## strontium calcium tin oxide (SrCa₃Sn₄O₁₂) in Pm
DFT (r2SCAN) results
percentage of the positive CTE contribution offset by negative-Grüneisen modes at 300 K (r2SCAN): 0.00 %
r2SCAN full-QHA average linear CTE at 300 K: 8.4 10⁻⁶/K
maximum directional CTE α_max (r2SCAN, 300 K): 12.1 10⁻⁶/K
r²SCAN coefficient of thermal expansion along the direction of lowest expansion at 300 K: 1.3 10⁻⁶/K
lowest axial thermal expansivity at 300 K from DFT with the r2SCAN functional: 1.3 10⁻⁶/K
spread of the three axial thermal expansion coefficients at 300 K (r2SCAN): 10.8 10⁻⁶/K

## hafnium rhodium platinum boride (Hf₂Rh₅PtB) in P4/mmm
DFT (r2SCAN) results
percentage of the positive CTE contribution offset by negative-Grüneisen modes at 300 K (r2SCAN): 0.00 %
r2SCAN full-QHA average linear CTE at 300 K: 8.0 10⁻⁶/K
thermal expansion mismatch (r2SCAN mean αL over 300–1000 K vs. 8 × 10⁻⁶/K): 0.2 10⁻⁶/K

## Mg3HfNi8Ga4 in Pmmm
DFT (r2SCAN) results
percentage of the positive CTE contribution offset by negative-Grüneisen modes at 300 K (r2SCAN): 0.00 %
r2SCAN full-QHA average linear CTE at 300 K: 16.2 10⁻⁶/K

## magnesium cobalt oxide (MgCo₂O₄) in P2/m
DFT (r2SCAN) results
percentage of the positive CTE contribution offset by negative-Grüneisen modes at 300 K (r2SCAN): 0.00 %
r2SCAN full-QHA average linear CTE at 300 K: 7.5 10⁻⁶/K

## B-Ta₂O₅
DFT (r2SCAN) results
percentage of the positive CTE contribution offset by negative-Grüneisen modes at 300 K (r2SCAN): 16 %
r2SCAN full-QHA average linear CTE at 300 K: 3.3 10⁻⁶/K
measured: Ta2O5 (phase not stated): linear thermal expansion coefficient = 0.8 10⁻⁶/K (300 to 673 K)

## calcium gallium oxide (Ca₃Ga₄O₉) in Cmm2
DFT (r2SCAN) results
percentage of the positive CTE contribution offset by negative-Grüneisen modes at 300 K (r2SCAN): 1 %
r2SCAN full-QHA average linear CTE at 300 K: 7.4 10⁻⁶/K

## AlSbO₄ in P2/c
DFT (r2SCAN) results
percentage of the positive CTE contribution offset by negative-Grüneisen modes at 300 K (r2SCAN): 0.00 %
r2SCAN full-QHA average linear CTE at 300 K: 4.9 10⁻⁶/K

## intermetallic HfZrFe₄ in F4̄3m
DFT (r2SCAN) results
percentage of the positive CTE contribution offset by negative-Grüneisen modes at 300 K (r2SCAN): 0.00 %
r2SCAN full-QHA average linear CTE at 300 K: 8.2 10⁻⁶/K

## L12 Pt₃Co
DFT (r2SCAN) results
percentage of the positive CTE contribution offset by negative-Grüneisen modes at 300 K (r2SCAN): 0.00 %
r2SCAN full-QHA average linear CTE at 300 K: 10.2 10⁻⁶/K

## Hf8Ti3Ta5Al12 in Cmm2
DFT (r2SCAN) results
percentage of the positive CTE contribution offset by negative-Grüneisen modes at 300 K (r2SCAN): 0.00 %
r2SCAN full-QHA average linear CTE at 300 K: 7.6 10⁻⁶/K

## calcium thorium niobium oxide (CaThNb₂O₈) in C2
DFT (r2SCAN) results
percentage of the positive CTE contribution offset by negative-Grüneisen modes at 300 K (r2SCAN): 0.00 %
r²SCAN coefficient of thermal expansion along the direction of lowest expansion at 300 K: -22.9 10⁻⁶/K
maximum directional CTE α_max (r2SCAN, 300 K): 45.5 10⁻⁶/K
spread of the three axial thermal expansion coefficients at 300 K (r2SCAN): 68.3 10⁻⁶/K
lowest axial thermal expansivity at 300 K from DFT with the r2SCAN functional: -22.9 10⁻⁶/K

## CoScB₂O₆ in R3̄
DFT (r2SCAN) results
percentage of the positive CTE contribution offset by negative-Grüneisen modes at 300 K (r2SCAN): 0.00 %
r2SCAN full-QHA average linear CTE at 300 K: 4.8 10⁻⁶/K